Computed values

## AuInSTe (space group R3m)
DFT (PBE) results
remark: doubtful
cell parameter along the c axis: 21.69 angstrom

## Sn$_4$Si$_4$C$_5$Ge$_3$ (space group No. 156), ε$_{biax}$ = +0.75% in the (10$\bar{1}$0) plane
rev-vdW-DF2 results
cell parameter along the c axis: 27.13 angstrom
mass per unit volume: 5.104 g/cm3
average nearest-neighbor distance ⟨d$_{NN}$⟩: 2.109 angstrom
shortest Ge nearest-neighbour distance: 2.284 angstrom
distance from germanium to the furthest atom in its first coordination sphere: 2.751 angstrom
(10$\bar{1}$0) out-of-plane strain: -0.282 %